{"compound": "the reaction Al(CH3)3I* → Al(CH3)2I* + CH3* on Mo(111)", "method": "RPBE//rev-vdW-DF2", "remark": "only an estimate, as no saddle converged; further bonds break past the saddle", "activation barrier from the adsorbed reactant [eV]": 0.10}